{"formula": "InAlCu₁₀", "sg": "P6̄2m", "xc": "DFT-LDA", "DOS within ~0.4 eV of EF [states/eV per atom]": 0.285}
{"formula": "V2IrNi2Si4", "sg": "P3m1", "case": "-2% uniaxial strain along [0001]", "xc": "vdW-DF-C09", "DOS within ~0.2 eV of EF [states/eV per atom]": 0.543, "spin polarization near the Fermi level [%]": 33.93, "highest spin magnetic moment among all atomic sites [μ_B]": 0.676}
{"formula": "Hf2Ni2Au", "sg": "P4/mbm", "case": "-3% biaxial strain in the (100) plane, other dimensions held", "xc": "r2SCAN meta-GGA", "average nearest-neighbor distance [Å]": 2.513, "smallest first-neighbour distance of gold [Å]": 2.676, "distance from gold to the furthest atom in its first coordination sphere [Å]": 3.169}
{"formula": "zircon-type YbAsO₄", "case": "under uniaxial strain of +3% in the [001] direction", "xc": "r2SCAN meta-GGA", "remark": "doubtful", "hole eff. mass (directional harmonic avg.) [mₑ]": 2.494}
{"formula": "Mn2AlGa", "sg": "P4/mmm", "xc": "HISS", "total magnetic moment per atom [μB/atom]": 2.06}
{"formula": "AlTiBr₆", "sg": "R3̄", "xc": "DFT (PBEsol)", "B0 [GPa]": 33}
{"formula": "CsKNa2Mg4As4", "sg": "I4mm", "xc": "PBE0", "calculated direct gap Eg,dir [eV]": 2.125}
{"formula": "CrZrSi₄C₆", "sg": "Pmm2", "case": "under uniaxial strain of -3% in the [001] direction, other dimensions fixed", "xc": "DFT (PBEsol)", "DOS within ~0.4 eV of EF [states/eV per atom]": 0.248, "highest spin magnetic moment among all atomic sites [μ_B]": 0.000, "E_strain [meV per atom]": 10.71, "uniaxial stress (tension positive) [GPa]": -10.23}